Calculations on the (100) surface of SnCd2F6 (space group I4/mmm) (4.0 Å film) with HSE06@PBE yield a computed band gap of 3.01 eV.